DFT results

crystal, space group, case, theory, result
TiTa3, "C2/m, no. 12", -, SevenNet-l3i5 (machine-learned potential), highest Γ-point phonon frequency of the simulation cell 189.1 1/cm
BaTiS3, R-3c, -, r2SCAN meta-GGA, highest Γ-point phonon frequency of the simulation cell 420.9 1/cm
Mg2TeSe, "P4/mmm, no. 123", -, r2SCAN meta-GGA, highest Γ-point phonon frequency of the simulation cell 241.1 1/cm; mixing energy relative to MgSe and MgTe in the Fm-3m structure 57.17 meV/atom
ZnCdHg2S4, I-4, -, HSE06 hybrid DFT, highest Γ-point phonon frequency of the simulation cell 297.6 1/cm; mixing energy relative to CdHgS2 and ZnHgS2 in the I-42d structure 2.755 meV/atom
Ba4AsCl5, "Immm, no. 71", -, r2SCAN meta-GGA, highest Γ-point phonon frequency of the simulation cell 186.2 1/cm
Y3BiO4Se2, Amm2, -, MACE-MPA-0 (machine-learned potential), highest Γ-point phonon frequency of the simulation cell 558.7 1/cm; mixing energy relative to Bi2O2Se and Y2O2Se in the I4/mmm structure 15.16 meV/atom
AlVCl6, R-3, -, HSE06 hybrid DFT, highest Γ-point phonon frequency of the simulation cell 341.5 1/cm; maximum atom-resolved spin moment 1.849 μ_B; mixing energy relative to VCl3 and AlCl3 in the R-3c structure -0.996 meV/atom
Cd2Nb2S7, "C2/m, no. 12", -, HSE06 hybrid DFT, highest Γ-point phonon frequency of the simulation cell 441.1 1/cm
Zr2TiS2Se4, "C2/m, no. 12", -, r2SCAN+D3(BJ), highest Γ-point phonon frequency of the simulation cell 319.7 1/cm
ScInNb2S8, "P2, no. 3", -, HSE06 hybrid DFT, highest Γ-point phonon frequency of the simulation cell 415.1 1/cm
Al2S3, "Cc, no. 9", -, GGA-PBEsol, highest Γ-point phonon frequency of the simulation cell 496.2 1/cm
AuCrS2, "R-3m, no. 166", under biaxial strain of +1% in the (10-10) plane, GGA-PBEsol, highest Γ-point phonon frequency of the simulation cell 410.1 1/cm; maximum atom-resolved spin moment 2.677 μ_B; energy difference ΔE with respect to the unstrained lattice 2.589 meV/atom; average of the two in-plane principal stresses (tension taken as positive) 2.250 GPa